Crystal; Case; Functional; Remark; Result
reaction TiF4(PH3)(g) + e⁻ → TiF3(PH3)⁺(g) + F(g) + 2e⁻; -; CCSD(T)//ωB97X-D3(BJ); "not checked against measurements; some of this molecule's thresholds have a large triples correction"; thermodynamic threshold energy at 0 K 12.87 eV
reaction Ir(EtCp)(chd)* → Ir(cyclo[C(CHCH3)CHCHCHCH])(chd)* + H* on Ir(111) precovered with 5.6 NH per nm²; 1.61 nm² cell, chd: 1,3-cyclohexadiene; harmonic transition-state theory on rev-vdW-DF2; "this method missed its lab check on clean surfaces' barriers; the layer rearranges into a lower form than its reference; the barrier may be too high, as the path starts above the reactants' lowest state; counts from the reactant's rearranged layer; the top may be too high, as its layer is in a higher form than the reactant's; the search may have missed a lower arrangement of the layer; may be too fast, as any rise to the separated fragments isn't counted"; "log10 of the rate constant of the forward reaction in s⁻¹ at 200 °C -1.0; log10 of the rate constant of the forward reaction in s⁻¹ at 300 °C 1.3; log10 of the rate constant of the forward reaction in s⁻¹ at 400 °C 3.0"
vitreous SrTiO3; reaction Ti-O + H2 → Ti-H + H-O of one molecule with one Ti-O bond, at one 1.79 Å bond picked for a low transition state, with the attacked Ti bonded to 5 O, and the leaving O to 1 Ti and 3 Sr at angles of 108°, 119° and 131° to the bond; PBE0-D3(BJ) on r2SCAN+rVV10 geometries; "barely checked against measurements; a learned potential made the glass; other bonds change too; probably about 0.2 eV too low, to judge by coupled cluster on molecules; the search is unsure in glasses with a metal; reducing the cations instead may be far more favourable; includes the molecule's move from another atom, where it may react more easily; the attacked bond doesn't fully break"; ETS − E(lowest state of the molecule beside the bond) 0.41 eV
gas-phase dissociative electron attachment e⁻ + Te(NEt2)(OH) → Te(OH)⁻ + NEt2; -; r2SCAN-D4//ωB97X-D3(BJ); not checked against measurements; thermodynamic threshold energy at 0 K 0.03 eV
4H-silicon carbide; O-for-C substitution complexed with a Mg-for-Si substitution (O_C–Mg_Si), 4H polytype, charge -1, spin 1/2, on the hexagonal site of C and the quasi-cubic site of Si, about Cs symmetry, nucleus: Si with 4 C at 1.89 to 1.90 Å, 2.7 Å from the atom with the most spin; DD-PBE0 on HSE06 geometries; -; spin density integrated over the atom's Voronoi cell 0.059 electrons
clean InN(10-10) surface; reaction Zn (adatom) + In (top layer) → Zn (top layer) + In (adatom) (an adatom's exchange into the top layer), 1.61 nm² cell; HSE06-D3(BJ)//r2SCAN+rVV10; not checked against measurements; reverse activation barrier, largest minimum-to-saddle rise 1.71 eV
HCOOH(ads) → COOH(ads) + H(ads) on Rh(111) at a PF3 precoverage of 3.0 nm⁻²; 1.01 nm² cell; r2SCAN+rVV10//rev-vdW-DF2; "the same calculation in rev-vdW-DF2 missed its lab check on clean surfaces' barriers; the slab's lower magnetic state isn't used; the clean surface's value is doubtful"; change in transition-state energy from the clean surface, with both energies relative to the gas -0.12 eV
gaseous RuBr(CO)3; name: bromotricarbonylruthenium; G0W0@ωB97X-D3(BJ)//ωB97X-D3(BJ); not checked against measurements; "ionisation energy of occupied level 7, counted from the highest, degenerate levels grouped 10.7 eV; ionisation energy of occupied level 8, counted from the highest, degenerate levels grouped 10.8 eV; ionisation energy of occupied level 9, counted from the highest, degenerate levels grouped 10.8 eV; ionisation energy of occupied level 10, counted from the highest, degenerate levels grouped 11.2 eV; ionisation energy of occupied level 11, counted from the highest, degenerate levels grouped 15.1 eV; ionisation energy of occupied level 12, counted from the highest, degenerate levels grouped 16.3 eV"
an O vacancy in amorphous In-Al oxide (In:Al = 2:1); Fermi level at the conduction band minimum, against ½O2; HSE; "a learned potential made the glass; not checked against measurements; some of its traps are shallow in r2SCAN, and may ionise in a larger cell"; standard deviation of the defect formation energy across sites (q = 0) 0.54 eV
amorphous 5:1:6 indium-gallium-zinc oxide; "In atom (bonded to 6 O; 3.90 Å from the defect) at an O vacancy (charge +2; the missing O was bonded to 1 In and 2 Zn; nearest metals In at 2.2 Å, Zn at 2.7 Å, Zn at 2.8 Å, Zn at 2.8 Å and Zn at 3.0 Å)"; HSE06 on r2SCAN geometries; "such values missed their lab check, which had only other elements; a learned potential made the glass; includes a lasting rearrangement of the glass"; ¹¹⁵In NQCC (C_Q) 90 MHz
amorphous In2O3; "In atom (neighbours O at 2.10, 2.12, 2.16 and 2.21 Å; H at 1.90 Å; nearest metal In at 3.28 Å; 1.9 Å from the defect) at interstitial H (charge -1; as H on metal; nearest metals In at 1.9 Å, In at 2.0 Å, In at 2.8 Å, In at 3.0 Å and In at 3.3 Å)"; LAK on r2SCAN geometries; "such values missed their lab check, which had only other elements; a learned potential made the glass; usually not the lowest form at this charge; the sign means little, as η is near 1"; "¹¹⁵In NQCC (C_Q) -172 MHz; electric-field-gradient (EFG) asymmetry η 0.99"
gaseous MnO3; name: manganese trioxide; binary-encounter-Bethe (BEB) theory on G0W0 levels//ωB97X-D3(BJ); not checked against measurements; "electron-impact ionisation rate coefficient for Maxwellian electrons at kT = 2 eV 5.8e-17 m³/s; electron-impact ionisation rate coefficient for Maxwellian electrons at kT = 3 eV 7.1e-16 m³/s; electron-impact ionisation rate coefficient for Maxwellian electrons at kT = 5 eV 6.2e-15 m³/s; electron-impact ionisation rate coefficient for Maxwellian electrons at kT = 10 eV 4e-14 m³/s"
HfO2 + 6.25 at.% Sn (cation basis), orthorhombic Pbca, antipolar; clamped to the polar phase's (001) plane at 0% biaxial strain, in its own lowest orientation, one quasi-random Hf30Sn2O64 cell; HSE06 on r2SCAN+rVV10 geometries; not checked against measurements; energy above the polar Pca2_1 film -8.1 meV per formula unit
the aqueous cleavage of the Si-O bond of Si(OH)3-OGe(OH)3 (a cluster model of SiGe's oxide) by H3PO4 with H3O⁺; 3 further explicit waters, etchant at 1 mol/L, its parts already together, associative path; ωB97M-V/SMD//B3LYP-D4; "this method missed its lab check; in ωB97M-V/SMD it lies below a neighboring minimum, so is no barrier from that side"; "Gibbs free energy of the first transition state (Si-O bond formation) relative to the separated reactants at 25 °C 45.6 kJ/mol; Gibbs free energy change from the isolated reactants to transition state 3 (silicon–oxygen bond scission) at 25 °C 58.0 kJ/mol"
reaction in which H2SO5 oxidizes the Si-Si bond of the silicon model cluster SiH2F-SiH3 in water; 3 further explicit waters, etchant at 1 mol/L, its parts already together, multistep oxidation; LC-ωPBE-D3(BJ)/SMD//B3LYP-D4; this method missed its lab check; "ΔG of the reactant complex vs. separated reactants (25 °C) 26.2 kJ/mol; Gibbs free energy of the first transition state (Si-O bond formation and H transfer) relative to the separated reactants at 25 °C 81.0 kJ/mol; ΔG(separated reactants → intermediate adduct) at 25 °C 66.1 kJ/mol; ΔG(TS2) vs. separated reactants (Si–O forming, Si–Si and O–O breaking, 2 H transfers, 25 °C) 103.3 kJ/mol; ΔG of the product complex vs. separated reactants (25 °C) -507.7 kJ/mol"
amorphous form of ZrF4; reaction Zr(NMe2)3* + F* → Zr vacancy + ZrF(NMe2)3(g) at a top Zr atom (originally bonded to 6 F), 1.39 nm² cell; r2SCAN+rVV10; "not checked against measurements; a state may be metastable; one site of one small amorphous model"; energy required for desorption of the etch product 3.32 eV